Calculated properties

Calculations on Ta3Co5 (Cmmm) with r2SCAN yield a density of states within about 0.2 eV of the Fermi level of 0.869 states/eV per atom.

With r2SCAN+rVV10, we obtain for VTiMoS6 (P3m1) (remark: doubtful: the average over energy may be far from the value at the Fermi level itself, and can even change the other way) a density of states within about 0.2 eV of the Fermi level of 0.248 states/eV per atom.

Calculations on full-Heusler Co2FeGa with HSEsol yield a density of states within about 0.2 eV of the Fermi level of 0.558 states/eV per atom, a spin polarisation near the Fermi level of -53.84 %, a shear modulus (Hill average) of 57.63 GPa, a Young's modulus (Hill average) of 151.7 GPa, an elastic constant C11 of 214.3 GPa and an elastic constant C12 of 99.23 GPa.

With PBEsol+SOC, we obtain for Fe2Ni7 (P-31m) a density of states within about 0.2 eV of the Fermi level of 0.998 states/eV per atom, a largest spin moment on one atom of 2.577 μB and a largest orbital moment on one atom, in size of 0.061 μB.

With r2SCAN+rVV10, we obtain for Mo5Cu (C2/m) a density of states within about 0.2 eV of the Fermi level of 0.692 states/eV per atom.

Calculations on ScP (P6_3/mmc) with OFR2 yield a density of states within about 0.2 eV of the Fermi level of 0.142 states/eV per atom.

With PBEsol, we obtain for IrO2 (P4_2/mnm) (+3.38% shear deformation between [100] and [001]) a density of states within about 0.2 eV of the Fermi level of 0.471 states/eV per atom, an energy relative to the unstrained cell of 4.207 meV/atom and a shear stress of 3.799 GPa.

With GFN1-xTB (tight binding), we obtain for 1T-NbSe2 (P-3m1) (under uniaxial strain of +1.2% in the [11-20] direction) a density of states within about 0.2 eV of the Fermi level of 1.220 states/eV per atom, a mean Fermi velocity of 2.015 10⁵ m/s, an energy relative to the unstrained cell of 0.542 meV/atom and a uniaxial stress, positive in tension of 0.688 GPa.